Within HSE06 hybrid DFT, neutral Va(Ba) in Sn2BaGe2 [No. 139] (vs. pure elements, 25 atoms/cell) (remark: doubtful: it includes the strain energy of another functional's geometry) is found to have a formation enthalpy of 2.8 eV. Within GGA-PBEsol, neutral Va(Li) in Ta2LiNaS4 [No. 164] (vs. pure elements, 72 atoms/cell) is found to have a formation enthalpy of 1.5 eV. Neutral Va(Au) (next to 6 Au and 8 Zn) in Zn3Au4Ni [No. 123] (vs. pure elements, 32 atoms/cell) was studied in OFR2 (remark: doubtful: it includes the strain energy of another functional's geometry), where its formation enthalpy equals 0.6 eV. Neutral Va(Fe) in AlFe4Hf [No. 216] (vs. pure elements, 24 atoms/cell) was studied in HSE06 hybrid DFT (remark: doubtful: it includes the strain energy of another functional's geometry), where its formation enthalpy equals 0.9 eV. Within r2SCAN meta-GGA, neutral Va(O) in Ba3SiO [No. 74] (vs. pure elements, 30 atoms/cell) is found to have a formation enthalpy of 6.6 eV. Neutral S(Te) (next to 3 Hg and 1 Zn) in Zn2HgSTe2 [No. 156] (vs. pure elements, 24 atoms/cell) was studied in r2SCAN meta-GGA, where its formation enthalpy equals -0.5 eV. Neutral Va(At) (site 1 of 4) in CdAt3 [No. 5] (supercell of 32 atoms, under cadmium-rich conditions) was studied in r2SCAN meta-GGA, where its formation enthalpy equals 1.5 eV. Within r2SCAN+D3(BJ)-ATM, a neutral B interstitial in NbMo7 [R-3m] (32-atom cell, Nb-rich) is found to have a formation enthalpy of 1.7 eV. Neutral Fe(Zn) in Zn2Ni9Fe [No. 123] (vs. pure elements, 48 atoms/cell) was studied in GGA-PBEsol, where its formation enthalpy equals 0.0 eV. Within WC, a neutral O interstitial in LiVO2 [I41/amd] (32-atom cell, from the pure elements) (remark: doubtful: it includes the strain energy of another functional's geometry) is found to have a formation enthalpy of 1.4 eV. Neutral Al(Ca) in AlPt2ScCa [No. 119] (vs. pure elements, 25 atoms/cell) was studied in HSE06 hybrid DFT (remark: doubtful: it includes the strain energy of another functional's geometry), where its formation enthalpy equals 1.4 eV. Neutral N(C) in Ti6CN [No. 163] (vs. pure elements, 48 atoms/cell) was studied in SevenNet-0 (machine-learned potential), where its formation enthalpy equals -1.9 eV. Within SevenNet-0 (machine-learned potential), neutral Va(Sc) in Ni4ScMg [No. 216] (vs. pure elements, 24 atoms/cell) is found to have a formation enthalpy of 2.9 eV. Within GGA-PBEsol, a neutral C interstitial in Nb12InSb3 [Pmmm] (32-atom cell, from the pure elements) is found to have a formation enthalpy of 1.6 eV. A neutral Pb interstitial in PbO [I4/m] (24-atom cell, Pb-rich) was studied in DFT-LDA (remark: doubtful: it includes the strain energy of another functional's geometry), where its formation enthalpy equals 1.0 eV. A neutral Kr interstitial in SrLu2O4 [Cmcm] (28-atom cell, from the pure elements) was studied in HSE06 hybrid DFT (remark: doubtful: it includes the strain energy of another functional's geometry), where its formation enthalpy equals 7.7 eV.